{"compound": "wurtzite CdS", "space_group": "P63mc", "system": "Au on Cd's site, in the growth that favours it most, with chemical potentials relative to the elements of 0 eV for Au and -1.39 eV for Cd", "method": "r2SCAN+rVV10 with HSE06 band edges + a polaron self-interaction correction", "remark": "not checked against measurements", "energy of formation for net charge 0 with the electron chemical potential at the VBM [eV]": 1.33}
{"compound": "zincblende ZnS", "system": "silver dopant on a zinc site, best-case growth conditions for incorporation, μ_Ag = -0.17 eV and μ_Zn = -1.93 eV with the elemental standard states as zero", "method": "r2SCAN with HSE06 band edges", "remark": "not checked against measurements", "energy of formation for net charge -1 with the electron chemical potential at the VBM [eV]": 1.93, "formation energy with the Fermi level at midgap [eV]": 0.24}